Computed values

Q: What does r2SCAN+rVV10 on rescaled r2SCAN geometries give for a Br interstitial in Al (aluminum) (Fm-3m, cubic) (under 1 bar of Br2, if no compound forms) (remark: not checked against measurements; the small cell strains the interstitial, raising its energy)?
A: The log₁₀ ceq (dissolved Br atoms per host atom, T = 100 °C) is -68.6, the log₁₀ ceq (dissolved Br atoms per host atom, T = 400 °C) is -40.0 and the log₁₀ ceq (dissolved Br atoms per host atom, T = 800 °C) is -26.7.